Simulation summary

- La2IrSi3 (#191): DFT-r2SCAN DOS(EF) 0.33 per eV per atom
- TiV2Ni (#99): DFT-r2SCAN DOS(EF) 1.05 per eV per atom
- Rb2Na(CO3)2 (#166): DFT-r2SCAN DOS(EF) 0.64 per eV per atom
- InSnSb (#160): r2SCAN+rVV10 DOS(EF) 0.40 per eV per atom
- Sc3Hf2TaN6 (#12): DFT-r2SCAN DOS(EF) 0.27 per eV per atom
- LaTeS (#129): r2SCAN+rVV10 DOS(EF) 0.22 per eV per atom
- SrPdSn6 (Amm2): DFT-r2SCAN DOS(EF) 0.43 per eV per atom
- Fe5Ge3 (#63): DFT-r2SCAN DOS(EF) 0.53 per eV per atom